{"compound": "Ir7Co4Fe", "space_group": "P2/m, No. 10", "method": "HSEsol", "volume [Å³ per atom]": 13.1}
{"compound": "LaYbSe2S", "space_group": "Cmc21", "method": "DFT (r2SCAN)", "remark": "doubtful: two programs disagree under PBEsol", "mean distance to the nearest neighbour [Å]": 2.784, "lattice constant a [Å]": 3.991, "lattice constant b [Å]": 12.91, "mean distance from S to its 2 nearest neighbours [Å]": 2.701, "mean distance from Se to its 2 nearest neighbours [Å]": 2.782}
{"compound": "Al3Ir2", "space_group": "P-3m1, No. 164", "system": "neutral interstitial Ir, in the aluminum-rich limit, using a cell of 45 atoms", "method": "hybrid DFT (HSE06)", "remark": "doubtful: it includes the strain energy of another functional's geometry", "formation energy [eV]": -0.67}
{"compound": "NbInO4", "space_group": "P2/c, No. 13", "system": "Mo at the Nb position, 1 in every 4 substituted", "method": "DFT (r2SCAN)", "substitution energy [eV]": 3.39}
{"compound": "GaAuZr", "space_group": "P63mc, No. 186", "system": "(11-20) slab, film 4.4 angstroms in thickness", "method": "HSE03", "remark": "doubtful", "density of states within about 0.2 eV of the Fermi level [states/eV per atom]": 0.690}
{"compound": "AlRh2Sc3", "space_group": "P4/mmm, No. 123", "method": "PET-OMAD-S (machine-learned potential)", "volume [Å³ per atom]": 17.0}
{"compound": "TaTi2Si6", "space_group": "C222, No. 21", "system": "(001) slab, film 19.6 angstroms in thickness", "method": "DFT-PBEsol", "surface energy [J/m²]": 2.19}
{"compound": "Sn2Pd4YMg", "space_group": "C2/m, No. 12", "method": "BEEF-vdW", "computed band gap [eV]": 0.00}